1. α-In2Se3-type GaInSe2Te monolayer, atomic planes Se/Ga/Te/In/Se from bottom to top, uniform switching at fixed lattice from fourfold-below, sixfold-above, s = path length summed over all atoms, polar form having its fourfold metal below: r2SCAN+rVV10 (remark: not checked against measurements; rough, as the gap is nearly or fully closed) vertical position of the middle anion relative to the mean of the two metal heights (positive up) at s = 0.34 Å 0.30 Å, vertical position of the middle anion relative to the mean of the two metal heights (positive up) at s = 0.68 Å 0.27 Å, vertical position of the middle anion relative to the mean of the two metal heights (positive up) at s = 1.02 Å 0.22 Å, vertical position of the middle anion relative to the mean of the two metal heights (positive up) at s = 1.36 Å 0.15 Å, vertical position of the middle anion relative to the mean of the two metal heights (positive up) at s = 1.69 Å 0.07 Å, vertical position of the middle anion relative to the mean of the two metal heights (positive up) at s = 2.04 Å -0.02 Å